DFT results

| compound | symmetry | functional | result |
|---|---|---|---|
| BaCo$_2$Ga$_9$ | P6/mmm, No. 191 | r²SCAN | unscreened Drude plasma frequency ħω_p 3.26 eV; lowest bare plasma energy over all polarisations 2.93 eV; lowest volume plasmon energy E$_p$ 13.47 eV; localized surface plasmon resonance quality factor −ε$_1$/ε$_2$ at 633 nm 0.06; solar absorptance α$_s$ (opaque) 41 %; fraction of daylight transmitted by a 10-nm-thick film 15 % |
| CaPd3Pt2 | P6/mmm | r²SCAN | unscreened Drude plasma frequency ħω_p 5.17 eV; lowest bare plasma energy over all polarisations 4.29 eV; lowest volume plasmon energy E$_p$ 7.59 eV; localized surface plasmon resonance quality factor −ε$_1$/ε$_2$ at 633 nm 0.50; solar absorptance α$_s$ (opaque) 32 %; fraction of daylight transmitted by a 10-nm-thick film 24 % |
| ErCoSi$_2$ | Cmcm, No. 63 | r²SCAN | unscreened Drude plasma frequency ħω_p 4.83 eV; lowest bare plasma energy over all polarisations 2.81 eV; lowest volume plasmon energy E$_p$ 17.66 eV; solar absorptance α$_s$ (opaque) 46 %; fraction of daylight transmitted by a 10-nm-thick film 38 %; hyperbolic window width 0.00 eV |
| Ca$_2$Pd$_5$Si$_3$ | Ibam, No. 72 | r²SCAN | unscreened Drude plasma frequency ħω_p 3.36 eV; lowest bare plasma energy over all polarisations 2.43 eV; lowest volume plasmon energy E$_p$ 12.37 eV; localized surface plasmon resonance quality factor −ε$_1$/ε$_2$ at 633 nm 0.96; solar absorptance α$_s$ (opaque) 34 %; fraction of daylight transmitted by a 10-nm-thick film 40 % |
| SrPt$_3$P | P4mm, No. 99 | r²SCAN | unscreened Drude plasma frequency ħω_p 4.72 eV; lowest bare plasma energy over all polarisations 4.20 eV; lowest volume plasmon energy E$_p$ 14.88 eV; localized surface plasmon resonance quality factor −ε$_1$/ε$_2$ at 633 nm 0.19; solar absorptance α$_s$ (opaque) 41 %; fraction of daylight transmitted by a 10-nm-thick film 26 % |
| Ca3MgPt8 | R3m | r²SCAN | unscreened Drude plasma frequency ħω_p 4.20 eV; lowest bare plasma energy over all polarisations 4.10 eV; localized surface plasmon resonance quality factor −ε$_1$/ε$_2$ at 633 nm 0.35; solar absorptance α$_s$ (opaque) 36 %; fraction of daylight transmitted by a 10-nm-thick film 27 %; hyperbolic window width 0.00 eV |
| BaPt$_2$Ge | Pnma, No. 62 | r²SCAN | unscreened Drude plasma frequency ħω_p 2.59 eV; lowest bare plasma energy over all polarisations 1.89 eV; lowest volume plasmon energy E$_p$ 12.01 eV; localized surface plasmon resonance quality factor −ε$_1$/ε$_2$ at 633 nm 0.02; solar absorptance α$_s$ (opaque) 46 %; fraction of daylight transmitted by a 10-nm-thick film 26 % |
| AgCu4Tm | F-43m | r²SCAN | unscreened Drude plasma frequency ħω_p 4.05 eV; lowest volume plasmon energy E$_p$ 10.24 eV; localized surface plasmon resonance quality factor −ε$_1$/ε$_2$ at 633 nm 0.06; solar absorptance α$_s$ (opaque) 35 %; fraction of daylight transmitted by a 10-nm-thick film 25 %; average imaginary part of the interband relative permittivity (800–2500 nm) 36 |
| Pt$_7$Ag | Fm$\bar{3}$m, No. 225 | r²SCAN | unscreened Drude plasma frequency ħω_p 7.16 eV; localized surface plasmon resonance quality factor −ε$_1$/ε$_2$ at 633 nm 1.1; solar absorptance α$_s$ (opaque) 21 %; fraction of daylight transmitted by a 10-nm-thick film 21 %; average imaginary part of the interband relative permittivity (800–2500 nm) 49 |
| RuCuZnGa | Pmmm, No. 47 | r²SCAN | unscreened Drude plasma frequency ħω_p 5.53 eV; lowest bare plasma energy over all polarisations 4.79 eV; lowest volume plasmon energy E$_p$ 17.08 eV; localized surface plasmon resonance quality factor −ε$_1$/ε$_2$ at 633 nm 0.02; solar absorptance α$_s$ (opaque) 45 %; fraction of daylight transmitted by a 10-nm-thick film 42 % |
| Ca$_5$Al$_2$Sn$_5$ | C2/m, No. 12 | r²SCAN | unscreened Drude plasma frequency ħω_p 2.11 eV; lowest bare plasma energy over all polarisations 1.43 eV; lowest volume plasmon energy E$_p$ 12.72 eV; solar absorptance α$_s$ (opaque) 44 %; fraction of daylight transmitted by a 10-nm-thick film 21 %; hyperbolic window width 0.03 eV |
| Ta$_8$Co | I4/mmm, No. 139 | r²SCAN | unscreened Drude plasma frequency ħω_p 5.03 eV; lowest bare plasma energy over all polarisations 4.35 eV; lowest volume plasmon energy E$_p$ 21.79 eV; localized surface plasmon resonance quality factor −ε$_1$/ε$_2$ at 633 nm 0.22; solar absorptance α$_s$ (opaque) 35 %; fraction of daylight transmitted by a 10-nm-thick film 21 % |